When Ba1 Pb1 Se2 (No. 194) is calculated with SG4, the shear modulus (VRH average) is 22.16 GPa, the Hill-averaged Young's modulus is 57.18 GPa, the single-crystal elastic constant C11 is 63.83 GPa, the single-crystal elastic constant C12 is 32.39 GPa and the single-crystal elastic constant C13 is 34.73 GPa.
We ran Stillinger-Weber (force field) on Cd2 Hg3 Se8 Zn3 (No. 156) and found that its shear modulus (VRH average) is 24.66 GPa, its Hill-averaged Young's modulus is 64.76 GPa, its single-crystal elastic constant C11 is 100.3 GPa, its single-crystal elastic constant C12 is 43.73 GPa, its single-crystal elastic constant C13 is 36.40 GPa and its single-crystal elastic constant C33 is 88.13 GPa.
We ran PET-MAD-S 1.6 (machine-learned potential) on Ba1 Cu1 Ga2 Zn1 (No. 119) and found that its shear modulus (VRH average) is 24.84 GPa, its Hill-averaged Young's modulus is 64.26 GPa, its single-crystal elastic constant C11 is 112.2 GPa, its single-crystal elastic constant C12 is 14.12 GPa, its single-crystal elastic constant C13 is 41.92 GPa and its single-crystal elastic constant C33 is 57.15 GPa.
When Cu1 O6 Y3 (No. 2) is calculated with MACE-MPA-0 (machine-learned potential), the shear modulus (VRH average) is 55.72 GPa, the Hill-averaged Young's modulus is 147.9 GPa, the Poisson's ratio (Hill) is 0.327, the longitudinal sound speed in the polycrystalline material is 6.399 km/s, the polycrystalline transverse sound velocity is 3.243 km/s and the Debye temperature from elastic wave velocities is 456.1 K.
When alpha-AlF₃ is calculated with DFT-r2SCAN, the shear modulus (VRH average) is 70.60 GPa, the Hill-averaged Young's modulus is 141.9 GPa, the single-crystal elastic constant C11 is 123.1 GPa, the single-crystal elastic constant C12 is -43.37 GPa, the single-crystal elastic constant C13 is 36.92 GPa and the single-crystal elastic constant C33 is 193.6 GPa.
We ran Stillinger-Weber (force field) on Hg3 Se2 Te2 Zn1 (No. 35) and found that its shear modulus (VRH average) is 17.93 GPa, its Hill-averaged Young's modulus is 48.04 GPa, its Poisson's ratio (Hill) is 0.340, its longitudinal sound speed in the polycrystalline material is 3.114 km/s, its polycrystalline transverse sound velocity is 1.534 km/s and its Debye temperature from elastic wave velocities is 166.1 K.
When Ga1 In1 Rb2 S4 (No. 10) is calculated with DFT-PBEsol, the shear modulus (VRH average) is 23.38 GPa, the Hill-averaged Young's modulus is 60.74 GPa, the Poisson's ratio (Hill) is 0.299, the longitudinal sound speed in the polycrystalline material is 4.362 km/s and the polycrystalline transverse sound velocity is 2.335 km/s.
We ran DFT-PBEsol on As2 In4 N1 P1 (No. 8) and found that its shear modulus (VRH average) is 25.81 GPa, its Hill-averaged Young's modulus is 68.60 GPa, its max. Γ phonon freq. (computed cell) is 451.8 1/cm, its ΔH_mix relative to In₄N₃P (Cm) and In₄As₃P (Cm) is 82.11 meV atom⁻¹, its Poisson's ratio (Hill) is 0.329 and its empirical-model Hv is 3.897 GPa.
When Al1 Cd1 Cu1 Se3 (No. 8) is calculated with DFT-PBEsol, the shear modulus (VRH average) is 22.94 GPa, the Hill-averaged Young's modulus is 61.50 GPa, the Poisson's ratio (Hill) is 0.341, the longitudinal sound speed in the polycrystalline material is 4.268 km/s and the polycrystalline transverse sound velocity is 2.098 km/s.
When Se7 Sn3 Te1 Zr1 (No. 6) is calculated with r2SCAN+rVV10, the shear modulus (VRH average) is 16.12 GPa, the Hill-averaged Young's modulus is 40.90 GPa, the max. Γ phonon freq. (computed cell) is 245.4 1/cm and the Poisson's ratio (Hill) is 0.269.
When SnGeSe4 (C2/m) is calculated with PET-OMAD-S+D3(BJ) (machine-learned potential) (remark: doubtful: it relaxed to a cell whose proportions differ from the given one's by over 8%), the shear modulus (VRH average) is 17.11 GPa, the Hill-averaged Young's modulus is 45.99 GPa and the Poisson's ratio (Hill) is 0.344.
We ran PET-OMat-S (machine-learned potential) on Ni4AlGe3 (Im-3m) and found that its shear modulus (VRH average) is 18.74 GPa, its Hill-averaged Young's modulus is 53.75 GPa, its max. Γ phonon freq. (computed cell) is 275.8 1/cm, its ΔH_mix relative to NiAl (Pm3̄m) and NiGe (Pm3̄m) is 9.377 meV atom⁻¹, its Poisson's ratio (Hill) is 0.434 and its longitudinal sound speed in the polycrystalline material is 4.516 km/s.